Simulation summary

- Ca$_2$Os$_3$B$_5$ (C2, no. 5): DFT-r2SCAN mean Bader basin volume (Ca) 13.7 Å³, mean Bader basin volume (Os) 20.9 Å³, mean Bader basin volume (B) 10.0 Å³
- YMgCo$_2$Ni$_2$ (Imm2, no. 44): DFT-r2SCAN site moments (Y) -0.15 μB, site moments (Mg) -0.05 μB, site moments (Co) 1.63 μB, site moments (Ni) 0.44 μB